| formula | symmetry | system | functional | remark | result |
|---|---|---|---|---|---|
| C54 TiSi2 | Fddd | B migration by the interstitial mechanism, path: the lowest for long-range travel along one line | PBEsol | not checked against measurements | activation energy for migration under hydrostatic strain, volume change -1.5% 1.841 eV; activation energy for migration under hydrostatic strain, volume change +1.5% 1.706 eV; migration energy at -2% biaxial strain in the (001) plane 2.043 eV; migration energy at +2% biaxial strain in the (001) plane 1.541 eV; Em under [100] uniaxial stress at -1% strain 1.819 eV; Em under [100] uniaxial stress at +1% strain 1.731 eV |
| 3C-silicon carbide | - | diffusion of the Ge_Si-v_Si complex, path: the lowest for long-range travel, charge 0 | r2SCAN | a rival form or path lies close; not checked against measurements | activation energy for migration under hydrostatic strain, volume change -1.5% 4.921 eV; activation energy for migration under hydrostatic strain, volume change +1.5% 4.464 eV; diffusion barrier with -2% equibiaxial strain applied in the (001) plane (most favourable orientation) 4.696 eV; diffusion barrier with +2% equibiaxial strain applied in the (001) plane (most favourable orientation) 4.060 eV; activation energy for migration in the most favorable orientation, uniaxially stressed along [110] to -1% strain 4.782 eV; activation energy for migration in the most favorable orientation, uniaxially stressed along [110] to +1% strain 4.598 eV |
| molybdenum (Mo) | Im-3m, #229 | He_i diffusion, path: the lowest for long-range travel | PBEsol | this method missed its lab check | activation energy for migration under hydrostatic strain, volume change -1.5% 0.073 eV; activation energy for migration under hydrostatic strain, volume change +1.5% 0.061 eV; diffusion barrier with -2% equibiaxial strain applied in the (110) plane (most favourable orientation) 0.057 eV; diffusion barrier with +2% equibiaxial strain applied in the (110) plane (most favourable orientation) 0.023 eV; activation energy for migration in the most favorable orientation, uniaxially stressed along [100] to -1% strain 0.065 eV; activation energy for migration in the most favorable orientation, uniaxially stressed along [100] to +1% strain 0.055 eV |
| HfO2 | Pca21 | W migration by the interstitial mechanism, path: the lowest for long-range travel along one line, charge +2 | r2SCAN | a rival form or path lies close; a doubtful electronic state; not checked against measurements | activation energy for migration under hydrostatic strain, volume change -1.5% 2.773 eV; activation energy for migration under hydrostatic strain, volume change +1.5% 2.877 eV; migration energy at -2% biaxial strain in the (001) plane 2.436 eV; Em under [100] uniaxial stress at -1% strain 2.825 eV; Em under [100] uniaxial stress at +1% strain 2.847 eV |
| rock-salt zirconium nitride | - | diffusion of the As_N-v_N complex, path: the lowest for long-range travel | PBEsol | a rival form or path lies close; not checked against measurements | activation energy for migration under hydrostatic strain, volume change -1.5% 3.668 eV; activation energy for migration under hydrostatic strain, volume change +1.5% 3.478 eV; diffusion barrier with -2% equibiaxial strain applied in the (001) plane (most favourable orientation) 3.398 eV; diffusion barrier with +2% equibiaxial strain applied in the (001) plane (most favourable orientation) 2.867 eV; activation energy for migration in the most favorable orientation, uniaxially stressed along [100] to -1% strain 3.397 eV; activation energy for migration in the most favorable orientation, uniaxially stressed along [100] to +1% strain 3.413 eV |
| face-centered cubic rhodium | - | diffusion of the Au_Rh-v_Rh complex, path: the lowest for long-range travel | PBEsol | this method missed its lab check | activation energy for migration under hydrostatic strain, volume change -1.5% 2.135 eV; activation energy for migration under hydrostatic strain, volume change +1.5% 1.979 eV; diffusion barrier with -2% equibiaxial strain applied in the (111) plane (most favourable orientation) 2.129 eV; diffusion barrier with +2% equibiaxial strain applied in the (111) plane (most favourable orientation) 1.856 eV; activation energy for migration in the most favorable orientation, uniaxially stressed along [100] to -1% strain 2.009 eV; activation energy for migration in the most favorable orientation, uniaxially stressed along [100] to +1% strain 1.927 eV |
| diamond-cubic germanium | - | He_i diffusion, path: the lowest for long-range travel, charge 0 | r2SCAN | this method missed its lab check | activation energy for migration under hydrostatic strain, volume change -1.5% 0.636 eV; activation energy for migration under hydrostatic strain, volume change +1.5% 0.600 eV; diffusion barrier with -2% equibiaxial strain applied in the (001) plane (most favourable orientation) 0.645 eV; diffusion barrier with +2% equibiaxial strain applied in the (001) plane (most favourable orientation) 0.584 eV; activation energy for migration in the most favorable orientation, uniaxially stressed along [110] to -1% strain 0.607 eV; activation energy for migration in the most favorable orientation, uniaxially stressed along [110] to +1% strain 0.593 eV |
| BN | F-43m | Al migration by the vacancy mechanism, path: the lowest for long-range travel, on B's site, paired with a vacancy of B, charge -3 | r2SCAN | a rival form or path lies close; not checked against measurements | activation energy for migration under hydrostatic strain, volume change -1.5% 3.352 eV; activation energy for migration under hydrostatic strain, volume change +1.5% 3.328 eV; diffusion barrier with -2% equibiaxial strain applied in the (001) plane (most favourable orientation) 3.126 eV; diffusion barrier with +2% equibiaxial strain applied in the (001) plane (most favourable orientation) 3.136 eV; activation energy for migration in the most favorable orientation, uniaxially stressed along [110] to -1% strain 3.322 eV; activation energy for migration in the most favorable orientation, uniaxially stressed along [110] to +1% strain 3.297 eV |